α-cristobalite SiO2(101) with 4.9 single silanols per nm², gain peak (mostly the bend of OH bonded to Hf and Si) in the infrared difference spectrum (after less before, reacting groups only, field normal to the surface, 20 cm-1 line width) of the step O-HfCl3* + H2S → O-HfCl2(SH)* + HCl (earlier: HfCl4 binds at O-H and loses Cl as HCl), 1.6 nm² cell; r2SCAN+rVV10 (remark: not checked against measurements; the product may have lower forms); infrared intensity gained (per cell, as that of one line of the same height): 130 km/mol